LAK on r²SCAN geometries gives a Ga atom (bonded to 5 O; 3.85 Å from the defect) at interstitial H (charge -1; as H on metal; nearest metals Ga at 1.6 Å, In at 2.0 Å, In at 3.3 Å, Ga at 3.4 Å and Ga at 3.5 Å) in In-Ga-O in the amorphous phase (In:Ga at. ratio 1:5) (remark: such values missed their lab check; a learned potential made the glass; usually not the lowest form at this charge) a ⁷¹Ga quadrupolar coupling constant C_Q of 17.4 MHz.
DFT (r2SCAN) gives a Ga atom (bonded to 4 O at 1.83 to 1.87 Å) in In-Ga-O in the amorphous phase (In:Ga at. ratio 1:2) (quenched sample no. 4, free of defects) (remark: such values missed their lab check; a learned potential made the glass; the sign means little, as η is near 1) a ⁷¹Ga quadrupolar coupling constant C_Q of 11.7 MHz and a quadrupolar asymmetry parameter η_Q of 0.92.
DFT (r2SCAN) predicts that a Ga atom (neighbours O at 1.87, 1.96, 2.03 and 2.04 Å; H at 1.58 Å; nearest metal Zn at 2.93 Å; 1.58 Å from the defect) at an O vacancy holding two H (charge +2; as one H on metal and a hydroxyl; the missing O was bonded to 1 In and 2 Ga; nearest metals Ga at 1.9 Å, Ga at 2.2 Å, In at 2.8 Å, In at 3.4 Å and In at 3.5 Å) in amorphous In-Ga-Zn oxide (In:Ga:Zn = 3:1:1) (remark: such values missed their lab check; a learned potential made the glass) has a ⁷¹Ga quadrupolar coupling constant C_Q of -29.2 MHz and a quadrupolar asymmetry parameter η_Q of 0.39.
DFT (r2SCAN) predicts that a Ga atom (bonded to 6 O; to 5 O without the defect; 2.68 Å from the defect) at interstitial H (charge -1; as a hydroxyl; nearest metals Zn at 2.5 Å, Ga at 2.5 Å, Zn at 2.5 Å, Ga at 2.7 Å and Zn at 3.0 Å) in a-In–Ga–Zn–O with cation ratio In:Ga:Zn = 1:3:6 (remark: such values missed their lab check; a learned potential made the glass; metals trap two of the electrons, and in HSE06 such forms are almost never as stable as charge +1; includes a lasting rearrangement of the glass) has a ⁷¹Ga quadrupolar coupling constant C_Q of -16.0 MHz and a quadrupolar asymmetry parameter η_Q of 0.21.
HSE06 on r²SCAN geometries predicts that a Ga atom (bonded to 4 O; 3.79 Å from the defect) at an O vacancy holding one H (charge +1; as H on metal; the missing O was bonded to 3 In and 1 Ga; nearest metals Ga at 1.9 Å, In at 2.3 Å, In at 2.6 Å, In at 2.7 Å and Ga at 3.6 Å) in amorphous In-Ga oxide (In:Ga = 1:1) (remark: such values missed their lab check; a learned potential made the glass) has a ⁷¹Ga quadrupolar coupling constant C_Q of 18.5 MHz.
DFT (r2SCAN) predicts that a Ga atom (bonded to 4 O; 3.05 Å from the defect) at two interstitial H from a split H2 (charge 0; as one H on metal and a hydroxyl; the metals nearest to either H are Ga at 1.6 Å, Ga at 2.4 Å, Ga at 2.5 Å, Zn at 2.8 Å and Ga at 3.0 Å) in amorphous Ga-Zn oxide (Ga:Zn = 5:1) (remark: such values missed their lab check; a learned potential made the glass) has a ⁷¹Ga quadrupolar coupling constant C_Q of 13.7 MHz and a quadrupolar asymmetry parameter η_Q of 0.89.
DFT (r2SCAN) gives a Ga atom (bonded to 4 O; 3.08 Å from the defect) at interstitial H (charge -1; as H on metal; nearest metals Ga at 1.7 Å, Zn at 1.8 Å, Ga at 2.2 Å, Zn at 3.0 Å and Ga at 3.1 Å) in Ga-Zn-O in the amorphous phase (Ga:Zn at. ratio 2:1) (remark: such values missed their lab check; a learned potential made the glass; usually not the lowest form at this charge) a ⁷¹Ga quadrupolar coupling constant C_Q of 20.9 MHz and a quadrupolar asymmetry parameter η_Q of 0.52.
HSE06 on r²SCAN geometries predicts that a Ga atom (bonded to 3 O; to 4 O without the defect; 2.37 Å from the defect) at an O vacancy (charge 0; the missing O was bonded to 1 In and 2 Ga; nearest metals Ga at 1.6 Å, In at 1.9 Å, Ga at 2.4 Å, Zn at 2.8 Å and In at 3.6 Å) in a-In–Ga–Zn–O with cation ratio In:Ga:Zn = 1:2:1 (remark: such values missed their lab check; a learned potential made the glass) has a ⁷¹Ga quadrupolar coupling constant C_Q of 66.5 MHz.
LAK on r²SCAN geometries predicts that a Ga atom (bonded to 4 O; to 5 O without the defect; 2.31 Å from the defect) at an O vacancy holding one H (charge -1; as H on metal; the missing O was bonded to 2 In and 2 Ga; nearest metals Ga at 1.6 Å, Ga at 1.7 Å, In at 2.5 Å, In at 2.9 Å and In at 3.5 Å) in a-In–Ga–Zn–O with cation ratio In:Ga:Zn = 3:2:1 (remark: such values missed their lab check; a learned potential made the glass; metals trap two of the electrons, and in HSE06 such forms are almost never as stable as charge +1; includes a lasting rearrangement of the glass) has a ⁷¹Ga quadrupolar coupling constant C_Q of 22.8 MHz.
HSE06 on r²SCAN geometries gives a Ga atom (bonded to 4 O; 3.90 Å from the defect) at an O vacancy (charge +2; the missing O was bonded to 1 In and 2 Ga; nearest metals Ga at 2.0 Å, In at 2.1 Å, In at 2.8 Å, Ga at 3.0 Å and Ga at 3.1 Å) in melt-quenched amorphous InGaZnO₄ (quench rate 270 K/ps) (remark: such values missed their lab check; a learned potential made the glass) a ⁷¹Ga quadrupolar coupling constant C_Q of 9.4 MHz.
DFT (r2SCAN) predicts that a Ga atom (bonded to 5 O; 3.23 Å from the defect) at interstitial H (charge -1; as a hydroxyl; nearest metals In at 2.4 Å, Ga at 2.4 Å, In at 2.6 Å, In at 2.6 Å and In at 3.1 Å) in amorphous In-Ga oxide (In:Ga = 2:1) (remark: such values missed their lab check; a learned potential made the glass; metals trap two of the electrons, and in HSE06 such forms are almost never as stable as charge +1; includes a lasting rearrangement of the glass) has a ⁷¹Ga quadrupolar coupling constant C_Q of 6.7 MHz and a quadrupolar asymmetry parameter η_Q of 0.29.
LAK on r²SCAN geometries gives a Ga atom (bonded to 5 O; 3.80 Å from the defect) at an O vacancy holding one H (charge +1; as H on metal; the missing O was bonded to 1 In, 1 Ga and 1 Zn; nearest metals In at 1.7 Å, Zn at 2.1 Å, Ga at 2.4 Å, In at 3.2 Å and In at 3.4 Å) in a-In–Ga–Zn–O with cation ratio In:Ga:Zn = 2:3:1 (remark: such values missed their lab check; a learned potential made the glass; includes a lasting rearrangement of the glass; the sign means little, as η is near 1) a ⁷¹Ga quadrupolar coupling constant C_Q of 10.5 MHz.
HSE06 on r²SCAN geometries gives a Ga atom (bonded to 4 O; 2.73 Å from the defect) at interstitial H (charge -1; as H on metal; nearest metals Ga at 1.5 Å, Zn at 2.1 Å, Ga at 2.7 Å, Zn at 2.9 Å and Ga at 3.1 Å) in Ga-Zn-O in the amorphous phase (Ga:Zn at. ratio 1:1) (remark: such values missed their lab check; a learned potential made the glass; usually not the lowest form at this charge) a ⁷¹Ga quadrupolar coupling constant C_Q of -12.1 MHz.
HSE06 on r²SCAN geometries predicts that a Ga atom (bonded to 4 O; 3.88 Å from the defect) at an O vacancy with one H 2.1 Å away (charge -1; as H on metal; the missing O was bonded to 3 Ga; the metals nearest to the vacant site are Ga at 1.4 Å, Ga at 1.6 Å, Ga at 2.2 Å, Ga at 3.2 Å and Ga at 3.6 Å) in Ga₂O₃ in the amorphous state (remark: such values missed their lab check; a learned potential made the glass; metals trap two of the electrons; the sign means little, as η is near 1) has a ⁷¹Ga quadrupolar coupling constant C_Q of 25.7 MHz.
HSE06 on r²SCAN geometries gives a Ga atom (bonded to 4 O; 3.57 Å from the defect) at an O vacancy holding one H (charge -1; as H on metal; the missing O was bonded to 2 Ga and 1 Zn; nearest metals Ga at 1.4 Å, Ga at 1.6 Å, Zn at 1.7 Å, Zn at 3.2 Å and Zn at 3.3 Å) in Ga-Zn-O in the amorphous phase (Ga:Zn at. ratio 1:5) (remark: such values missed their lab check; a learned potential made the glass; it may ionize in a larger cell; metals trap two of the electrons, and in HSE06 such forms are almost never as stable as charge +1) a ⁷¹Ga quadrupolar coupling constant C_Q of 28.0 MHz.
DFT (r2SCAN) gives a Ga atom (bonded to 4 O; 3.73 Å from the defect) at interstitial H (charge -1; as H on metal; nearest metals Ga at 1.7 Å, In at 1.9 Å, In at 2.3 Å, Zn at 3.2 Å and Ga at 3.5 Å) in amorphous In-Ga-Zn oxide (In:Ga:Zn = 3:1:2) (remark: such values missed their lab check; a learned potential made the glass; usually not the lowest form at this charge; the sign means little, as η is near 1) a ⁷¹Ga quadrupolar coupling constant C_Q of -8.1 MHz and a quadrupolar asymmetry parameter η_Q of 0.99.
LAK on r²SCAN geometries predicts that a Ga atom (bonded to 4 O; 2.96 Å from the defect) at an O vacancy (charge +2; the missing O was bonded to 2 In and 1 Ga; nearest metals In at 1.4 Å, In at 2.5 Å, Zn at 2.9 Å, Ga at 3.0 Å and Zn at 3.3 Å) in a-In–Ga–Zn–O with cation ratio In:Ga:Zn = 5:1:3 (remark: such values missed their lab check; a learned potential made the glass; includes a lasting rearrangement of the glass; the sign means little, as η is near 1) has a ⁷¹Ga quadrupolar coupling constant C_Q of 9.9 MHz.
LAK on r²SCAN geometries predicts that a Ga atom (bonded to 4 O; 3.67 Å from the defect) at an O vacancy holding one H (charge +1; as H on metal; the missing O was bonded to 2 Ga and 2 Zn; nearest metals Zn at 1.7 Å, Ga at 1.9 Å, Ga at 2.3 Å, Zn at 2.4 Å and Ga at 3.4 Å) in a-In–Ga–Zn–O with cation ratio In:Ga:Zn = 1:3:2 (remark: such values missed their lab check; a learned potential made the glass) has a ⁷¹Ga quadrupolar coupling constant C_Q of -14.7 MHz.
HSE06 on r²SCAN geometries gives a Ga atom (neighbours O at 1.84, 1.86 and 1.95 Å; H at 1.56 Å; nearest metal Zn at 2.81 Å; 1.56 Å from the defect) at an O vacancy holding two H (charge 0; as two H on metals; the missing O was bonded to 1 In, 1 Ga and 1 Zn; nearest metals Ga at 1.7 Å, Zn at 2.1 Å, In at 2.3 Å, Ga at 3.3 Å and Ga at 3.7 Å) in a-In–Ga–Zn–O with cation ratio In:Ga:Zn = 1:4:1 (remark: such values missed their lab check; a learned potential made the glass; the sign means little, as η is near 1) a ⁷¹Ga quadrupolar coupling constant C_Q of -21.9 MHz and a quadrupolar asymmetry parameter η_Q of 0.92.